magnesium oxide, vacancy–titanium defect pair (V(O)–Ti(Mg)), -1 charge state, total spin 3/2, approximate point group C_4v by r2SCAN on HSE06 geometries -> total magnesium spin population 0.45 electrons, total oxygen spin population 0.39 electrons, total titanium spin population 2.17 electrons
amorphous InGaO_x (In/Ga = 1/2), O atom (bonded to 1 In and 2 Ga; 3.62 Å from the defect) at an O vacancy (charge 0; the missing O was bonded to 3 Ga; nearest metals Ga at 1.5 Å, Ga at 1.6 Å, Ga at 2.6 Å, In at 3.1 Å and Ga at 3.4 Å) by r²SCAN (remark: such values missed their lab check; a learned potential made the glass) -> ¹⁷O C_Q 6.47 MHz, EFG asymmetry parameter η 0.54